First-principles data

Calculations on valence-band holes in MgBaSe2 [Cmcm] with HSE06 with spin–orbit coupling yield a Seebeck coefficient at room temperature and a carrier concentration of 1e+18 cm⁻³ of 502 μV/K, a Seebeck coefficient at room temperature and a carrier concentration of 1e+19 cm⁻³ of 307 μV/K, a Seebeck coefficient at room temperature and a carrier concentration of 1e+20 cm⁻³ of 138 μV/K and a Seebeck coefficient at room temperature and a carrier concentration of 1e+21 cm⁻³ of 43 μV/K.

With HSE06 with spin–orbit coupling, we obtain for In2SeS2 [P-3m1] an undoped Seebeck coefficient α at 600 K (scattering rate ∝ DOS) of -860 μV/K and an undoped Seebeck coefficient α at 900 K (scattering rate ∝ DOS) of -577 μV/K.

Calculations on Co2Y5O12 [P1] with r2SCAN+U yield a √⟨u²⟩ per Cartesian component for Y at 0 K of 0.034 Å, a √⟨u²⟩ per Cartesian component for Co at 0 K of 0.033 Å and a √⟨u²⟩ per Cartesian component for O at 0 K of 0.053 Å.

Calculations on valence-band holes in TiZrCa2Si2O10 [P-1] with HSE06 with spin–orbit coupling yield a Seebeck coefficient at 600 K and a carrier concentration of 1e+18 cm⁻³ of 783 μV/K, a Seebeck coefficient at 600 K and a carrier concentration of 1e+19 cm⁻³ of 585 μV/K, a Seebeck coefficient at 600 K and a carrier concentration of 1e+20 cm⁻³ of 388 μV/K and a Seebeck coefficient at 600 K and a carrier concentration of 1e+21 cm⁻³ of 201 μV/K.

With r2SCAN+rVV10, we obtain for Fe2RaSe4 [I4/m] (at T = 300 K) a median mean free path of heat-carrying phonons of 4.9 nm, a median vg (heat carriers) of 1.5 km s⁻¹ and a median heat-carrier lifetime of 3.2 ps.

With r2SCAN+rVV10 and r2SCAN, we obtain for BaSeF [C2/m] a Raman shift Δν̃ of the most intense peak of 288 1/cm, an area percentage of the strongest Raman peak of 28, a Raman scattering efficiency S of the strongest mode of 140 ×10⁻⁹ per cm per sr, a total Raman scattering efficiency S of 500 ×10⁻⁹ per cm per sr and an orientationally averaged clamped-ion permittivity of 3.94.

With DFT (r2SCAN), we obtain for olivine-type TbNaGeO4 a mean atomic volume of 14.0 A^3/atom.

Calculations on β-Nb2CuO6 with DFT (r2SCAN) yield an avg. on-site spring constant k of Cu of 186 N/m, an avg. on-site spring constant k of Nb of 494 N/m and an avg. on-site spring constant k of O of 226 N/m.